Computed values

When Ca on Zr's site in monoclinic ZrO2 (P21/c) (charge -1, spin 1/2, about C1 symmetry, nucleus: O with 2 Zr at 2.12 to 2.22 Å and 1 Ca at 2.28 Å, with the most spin) is calculated with DD-PBE0 on HSE06 geometries (remark: this charge is never the stable one), the ¹⁷O isotropic hyperfine coupling constant is -37.2 MHz, the A<sub>dip</sub>(¹⁷O) (A∥ = A<sub>iso</sub> + 2A_dip) is -122 MHz, the C<sub>Q</sub>(¹⁷O) is -14.9 MHz and the spin-up minus spin-down electron count in the atom's Voronoi cell is 0.835 electrons.

When O<sub>i</sub> in NiSi (Pnma) (most stable site, O taken from O2 gas) is calculated with RPBE on rescaled r2SCAN geometries (remark: not checked against measurements), the E<sub>sol</sub> (no ZPE) is 0.35 eV and the ZPE-corrected solution energy (ZPE from r2SCAN) is 0.38 eV.

We ran r2SCAN on a Mg<sub>Ga</sub>-S<sub>N</sub> pair in GaN (charge 0) (remark: such values missed their lab check, which had only other elements) and found that its initial-state Ga 2p core-level binding-energy shift relative to the perfect crystal, averaged over 3 atoms 2.9 Å from the defect center is 0.45 eV, its initial-state Ga 2p core-level binding-energy shift relative to the perfect crystal, averaged over 4 atoms 3.3 Å from the defect center is -0.16 eV, its initial-state Ga 2p core-level binding-energy shift relative to the perfect crystal, averaged over 3 atoms 3.8 Å from the defect center is -0.14 eV and its Ga 2p binding energy shift relative to defect-free bulk in the initial-state approximation (single atom 4.5 Å from the defect centre) is 0.20 eV.

We ran PBEsol + spin-orbit coupling + Landauer transport on the Σ5 (430)/(100)[001] asymmetric tilt grain boundary in CsCl-type IrAl (remark: the same calculation in r2SCAN missed its lab check on pure metals' clean boundaries; may not be converged) and found that its area-specific resistance is 8.22 fΩ m², its mean electron reflection probability for incidence from the (430) grain is 71.4 %, its mean electron reflection probability for incidence from the (100) grain is 72.8 % and its Landauer conductance divided by cross-sectional area is 0.08766 ×10¹⁵ S/m².